{"formula": "adsorbate-free Co (0001) facet", "case": "surface Co atom (bonded to 9 Co, and to N of the adsorbate; 0.2 Å above the adsorbate-free surface's top heavy atom; one of 3 alike) beside adsorbed atomic N, surface coverage 1.19 nm⁻²", "xc": "r2SCAN+rVV10", "shortest bond length Co-Co [Å]": 2.43, "longest bond length Co-Co [Å]": 2.55, "bond length Co-N (to the adsorbate) [Å]": 1.78}